Computed values

intermetallic Al3Zr (Pm-3m), zirconium on the aluminum site; PBEsol + dilute-defect thermodynamics (remark: not checked against measurements); apparent activation energy of defect formation at 300 °C in the perfectly stoichiometric compound 0.86 eV; effective formation energy at 300 °C with 0.2 at.% excess Al 1.88 eV; effective formation energy at 300 °C with 0.2 at.% excess Zr 0.00 eV
lanthanum silicide (LaSi2) (I41/amd), interstitial silicon, lowest-energy non-dumbbell interstitial found, in an open site; RPBE + dilute-defect thermodynamics (remark: not checked against measurements); apparent activation energy of defect formation at 300 °C in the perfectly stoichiometric compound 2.28 eV; effective formation energy at 300 °C with 0.2 at.% excess La 3.00 eV; effective formation energy at 300 °C with 0.2 at.% excess Si 1.89 eV
YSi (Cmcm), Y vacancy; RPBE + dilute-defect thermodynamics (remark: the same calculation in r2SCAN missed its lab check on diffusion in compounds); apparent activation energy of defect formation at 300 °C in the perfectly stoichiometric compound 1.92 eV; effective formation energy at 300 °C with 0.2 at.% excess Si 0.67 eV; effective formation energy at 300 °C with 0.2 at.% excess Y 3.85 eV
hafnium silicide (Hf2Si) (I4/mcm), antisite–interstitial pair (Hf_Si + Si_i), most stable configuration found; RPBE + dilute-defect thermodynamics (remark: not checked against measurements); apparent activation energy of defect formation at 300 °C in the perfectly stoichiometric compound 7.15 eV; effective formation energy at 300 °C with 0.2 at.% excess Hf 5.94 eV; effective formation energy at 300 °C with 0.2 at.% excess Si 7.96 eV
intermetallic Al3Lu (Pm-3m), interstitial lutetium, lowest-energy non-dumbbell interstitial found, in an open site; RPBE + dilute-defect thermodynamics (remark: not checked against measurements); apparent activation energy of defect formation at 300 °C in the perfectly stoichiometric compound 3.12 eV; effective formation energy at 300 °C with 0.2 at.% excess Al 4.15 eV; effective formation energy at 300 °C with 0.2 at.% excess Lu 1.67 eV
intermetallic Zr4Al3 (P6/mmm), zirconium on the aluminum site; r2SCAN + dilute-defect thermodynamics (remark: not checked against measurements; uses lower magnetic states in which it wasn't relaxed); apparent activation energy of defect formation at 300 °C in the perfectly stoichiometric compound 1.59 eV; effective formation energy at 300 °C with 0.2 at.% excess Al 3.19 eV; effective formation energy at 300 °C with 0.2 at.% excess Zr 0.00 eV
intermetallic RuAl (Pm-3m), interstitial ruthenium, ruthenium split-interstitial pair centered on an ruthenium lattice site, approx. ⟨010⟩-oriented; PBEsol + dilute-defect thermodynamics (remark: not checked against measurements; uses lower magnetic states in which it wasn't relaxed); apparent activation energy of defect formation at 300 °C in the perfectly stoichiometric compound 5.49 eV; effective formation energy at 300 °C with 0.2 at.% excess Al 6.07 eV; effective formation energy at 300 °C with 0.2 at.% excess Ru 4.92 eV
intermetallic Al3Nb (I4/mmm), aluminum on the niobium site, tetragonal D0_22-ordered, space group I4/mmm (No. 139); r2SCAN + dilute-defect thermodynamics (remark: not checked against measurements); apparent activation energy of defect formation at 300 °C in the perfectly stoichiometric compound 2.89 eV; effective formation energy at 300 °C with 0.2 at.% excess Al 0.41 eV; effective formation energy at 300 °C with 0.2 at.% excess Nb 4.76 eV
OsSi (Pm-3m), Si vacancy; PBEsol + dilute-defect thermodynamics (remark: the same calculation in r2SCAN missed its lab check on diffusion in compounds; uses lower magnetic states in which it wasn't relaxed); apparent activation energy of defect formation at 300 °C in the perfectly stoichiometric compound 1.19 eV; effective formation energy at 300 °C with 0.2 at.% excess Os 0.00 eV; effective formation energy at 300 °C with 0.2 at.% excess Si 2.38 eV
Al2Ca (Fd-3m), interstitial Al, in an open site, not as a dumbbell, lowest such form found; RPBE + dilute-defect thermodynamics (remark: not checked against measurements); apparent activation energy of defect formation at 300 °C in the perfectly stoichiometric compound 2.77 eV; effective formation energy at 300 °C with 0.2 at.% excess Al 2.37 eV; effective formation energy at 300 °C with 0.2 at.% excess Ca 3.33 eV
intermetallic Al3Hf (I4/mmm), interstitial aluminum, (Al-Al)_Al dumbbell interstitial, ~⟨001⟩ orientation, D0₂₂ lattice; r2SCAN + dilute-defect thermodynamics (remark: not checked against measurements); apparent activation energy of defect formation at 300 °C in the perfectly stoichiometric compound 0.96 eV; effective formation energy at 300 °C with 0.2 at.% excess Al 0.38 eV; effective formation energy at 300 °C with 0.2 at.% excess Hf 1.20 eV
molybdenum silicide (Mo5Si3) (I4/mcm), silicon on the molybdenum site, mult. 4, site sym. -42m; PBEsol + dilute-defect thermodynamics (remark: not checked against measurements); apparent activation energy of defect formation at 300 °C in the perfectly stoichiometric compound 1.38 eV; effective formation energy at 300 °C with 0.2 at.% excess Mo 2.70 eV; effective formation energy at 300 °C with 0.2 at.% excess Si 0.00 eV
OsAl (Pm-3m), Al vacancy; r2SCAN + dilute-defect thermodynamics (remark: this method missed its lab check on diffusion in compounds; uses lower magnetic states in which it wasn't relaxed); apparent activation energy of defect formation at 300 °C in the perfectly stoichiometric compound 3.51 eV; effective formation energy at 300 °C with 0.2 at.% excess Al 4.01 eV; effective formation energy at 300 °C with 0.2 at.% excess Os 3.01 eV
intermetallic PtAl (P213), antisite–interstitial pair (Al_Pt + Pt_i), most stable configuration found; RPBE + dilute-defect thermodynamics (remark: not checked against measurements); apparent activation energy of defect formation at 300 °C in the perfectly stoichiometric compound 4.19 eV; effective formation energy at 300 °C with 0.2 at.% excess Al 3.11 eV; effective formation energy at 300 °C with 0.2 at.% excess Pt 4.89 eV
intermetallic Re2Al (I4/mmm), aluminum vacancy; r2SCAN + dilute-defect thermodynamics (remark: this method missed its lab check on diffusion in compounds); apparent activation energy of defect formation at 300 °C in the perfectly stoichiometric compound 2.86 eV; effective formation energy at 300 °C with 0.2 at.% excess Al 3.78 eV; effective formation energy at 300 °C with 0.2 at.% excess Re 1.93 eV
TiSi (Pnma), Ti on Si's site paired with interstitial Si, lowest such form found; PBEsol + dilute-defect thermodynamics (remark: not checked against measurements); apparent activation energy of defect formation at 300 °C in the perfectly stoichiometric compound 5.78 eV; effective formation energy at 300 °C with 0.2 at.% excess Si 7.47 eV; effective formation energy at 300 °C with 0.2 at.% excess Ti 4.12 eV